crystal & system & theory & remark & result \\
\hline
single zinc atom substituted into the iridium lattice 1.8 Å beneath the (100) face & - & BEEF-vdW on rescaled rev-vdW-DF2 geometries & the same calculation in rev-vdW-DF2 missed its lab check on pure metals; the real surface reconstructs, unlike this one & substitution energy (Zn taken from solid Zn, Ir returned to solid Ir) -0.01 eV; segregation energy (from the like site 3.8 Å deep, negative if this site is favored) -0.02 eV \\
single tantalum atom substituted into the rhodium lattice 1.8 Å beneath the (100) face & - & RPBE on rescaled rev-vdW-DF2 geometries & the same calculation in rev-vdW-DF2 missed its lab check on pure metals & substitution energy (Ta taken from solid Ta, Rh returned to solid Rh) -2.39 eV; segregation energy (from the like site 3.7 Å deep, negative if this site is favored) -0.53 eV \\
Ag in place of one Al atom 5.5 Å below the Al-terminated γ-TiAl(110) surface & indices of the four-atom cell & BEEF-vdW on rescaled rev-vdW-DF2 geometries & the same calculation in rev-vdW-DF2 missed its lab check on pure metals & substitution energy (Ag taken from solid Ag, Al returned to solid Al) 1.11 eV \\
P in place of one Si atom 0.6 Å below the Si-terminated hexagonal MoSi2(10-11) surface & - & rev-vdW-DF2 & this method missed its lab check on pure metals & substitution energy (P taken from gaseous PH3 minus 3/2 H2, Si returned to solid Si) -0.69 eV; segregation energy (from the like site 4.5 Å deep, negative if this site is favored) -0.61 eV \\
one As solute atom at a substitutional site 4.0 Å under the FM Co(0001) surface & - & RPBE on rescaled rev-vdW-DF2 geometries & the same calculation in rev-vdW-DF2 missed its lab check on pure metals & substitution energy (As taken from gaseous AsH3 minus 3/2 H2, Co returned to ferromagnetic solid Co) -0.28 eV \\
Ag in place of one Si atom 3.2 Å below the Si-terminated Mo3Si(110) surface & - & rev-vdW-DF2 & this method missed its lab check on pure metals & substitution energy (Ag taken from solid Ag, Si returned to solid Si) 2.47 eV \\
Ru(10$\bar{1}$1) with one top-layer Ru atom replaced by N & N does not stay on-site when relaxed & rev-vdW-DF2 & this method missed its lab check on pure metals & substitution energy (N taken from gaseous NH3 minus 3/2 H2, Ru returned to solid Ru) 0.88 eV; segregation energy (from the like site 4.4 Å deep, negative if this site is favored) -3.18 eV \\
one Cl atom replacing one Si atom 4.5 Å under the Si-terminated (111) face of CoSi$_2$ & - & r2SCAN+rVV10 on rescaled rev-vdW-DF2 geometries & the same calculation in rev-vdW-DF2 missed its lab check on pure metals; the thin clean slab is slightly more stable with its upper planes slid & substitution energy (Cl taken from gaseous HCl minus ½ H2, Si returned to solid Si) 3.55 eV; segregation energy (from the like site 6.1 Å deep, negative if this site is favored) -0.03 eV \\
I in place of one Ni atom 4.0 Å below the Ni/Si-terminated NiSi(111) surface & axes b < a < c & r2SCAN+rVV10 on rescaled rev-vdW-DF2 geometries & the same calculation in rev-vdW-DF2 missed its lab check on pure metals; metastable, as a structure with a displaced host atom lies over 1 eV lower & substitution energy (I taken from gaseous HI minus ½ H2, Ni returned to ferromagnetic solid Ni) 6.55 eV \\
one nickel atom incorporated on the iridium sublattice of IrAl at 0.3 Å below the Al/Ir-terminated (110) face & - & r2SCAN+rVV10 on rescaled rev-vdW-DF2 geometries & the same calculation in rev-vdW-DF2 missed its lab check on pure metals & substitution energy (Ni taken from ferromagnetic solid Ni, Ir returned to solid Ir) 0.61 eV; segregation energy (from the like site 4.4 Å deep, negative if this site is favored) -0.36 eV \\
Sb substituting for one Si atom in the outermost atomic layer of Si-terminated ZrSi$_2$(021) & axes c < a < b & r2SCAN+rVV10 on rescaled rev-vdW-DF2 geometries & the same calculation in rev-vdW-DF2 missed its lab check on pure metals & substitution energy (Sb taken from gaseous SbH3 minus 3/2 H2, Si returned to solid Si) -2.26 eV; segregation energy (from the like site 5.6 Å deep, negative if this site is favored) -2.18 eV \\
substitutional In on the Si site 3.1 Å below the Ni-terminated δ-Ni$_2$Si(100) surface & c > a > b cell setting & rev-vdW-DF2 & this method missed its lab check on pure metals; the clean slab may be magnetic & substitution energy (In taken from gaseous InH3 minus 3/2 H2, Si returned to solid Si) -0.09 eV \\